Task: estimate the RPBE on r²SCAN geometries result for vacancy-mediated migration of manganese in C2 Si1 Ti3 (P63/mmc) (substituting for Si, as a complex with a vacant Si site) (remark: the same calculation in r2SCAN missed its lab check; diffusion in real samples may be far faster).
Answer: activation energy for diffusion including the vacancy formation energy relative to bulk silicon 2.74 eV

Q: What does RPBE on r²SCAN geometries give for zirconium vacancy migration in C1 Zr1 (Fm-3m) (self-diffusion, chemical potentials bounded by the elemental phases or spontaneous vacancy formation, competing compounds not considered) (remark: the same calculation in r2SCAN missed its lab check; a lower resting form isn't counted; diffusion in real samples may be far faster)?
A: The activation energy for diffusion including vacancy formation in the zirconium-rich limit is 10.96 eV and the activation energy for diffusion including vacancy formation in the carbon-rich limit is 10.09 eV.

Q: What does PBEsol on r²SCAN geometries give for vacancy-mediated migration of niobium in Al1 Ni1 (Pm-3m) (at an Al lattice site with a paired Al vacancy, rich limits bounded by the pure elements or by spontaneously forming vacancies, no competing compounds included) (remark: the same calculation in r2SCAN missed its lab check; an upper bound; diffusion in real samples may be far faster)?
A: The activation energy for diffusion including vacancy formation in the nickel-rich limit is 2.60 eV and the activation energy for diffusion including vacancy formation in the aluminum-rich limit is 3.72 eV.

Task: estimate the RPBE on r²SCAN geometries result for vacancy-mediated migration of indium in Al1 Sc1 (Pm-3m) (at an Al lattice site with a paired Al vacancy, rich limits bounded by the pure elements or by spontaneously forming vacancies, no competing compounds included) (remark: the same calculation in r2SCAN missed its lab check; an upper bound; diffusion in real samples may be far faster).
Answer: activation energy for diffusion including vacancy formation in the scandium-rich limit 2.72 eV and activation energy for diffusion including vacancy formation in the aluminum-rich limit 3.58 eV

Task: estimate the PBEsol on r²SCAN geometries result for La migration by the vacancy mechanism in MoN (Pnma) (on Mo's site, paired with a vacancy of Mo, axes b < c < a, rich limits set by the pure elements or spontaneous vacancies, ignoring other compounds) (remark: the same calculation in r2SCAN missed its lab check; the perfect host can distort, which makes this less sure; a structure wasn't relaxed in its final electronic state; diffusion in real samples may be far faster).
Answer: activation energy for diffusion including vacancy formation in the molybdenum-rich limit 3.29 eV and activation energy for diffusion including vacancy formation in the nitrogen-rich limit 2.22 eV

Q: What does PBEsol on r²SCAN geometries give for vacancy-mediated migration of lithium in N1 V1 (P-6m2) (substitutional on the V site, paired with a V vacancy, chemical potentials limited by the elemental phases or spontaneous vacancy formation, competing compounds neglected) (remark: the same calculation in r2SCAN missed its lab check; a structure wasn't relaxed in its final electronic state; diffusion in real samples may be far faster)?
A: The activation energy for diffusion including vacancy formation in the vanadium-rich limit is 6.54 eV and the activation energy for diffusion including vacancy formation in the nitrogen-rich limit is 3.78 eV.

Q: What does RPBE on r²SCAN geometries give for vacancy-mediated migration of zinc in C1 Mo1 (P-6m2) (at a C lattice site with a paired C vacancy, rich limits bounded by the pure elements or by spontaneously forming vacancies, no competing compounds included) (remark: the same calculation in r2SCAN missed its lab check; diffusion in real samples may be far faster)?
A: The activation energy for diffusion including vacancy formation in the molybdenum-rich limit is 3.05 eV and the activation energy for diffusion including vacancy formation in the carbon-rich limit is 3.42 eV.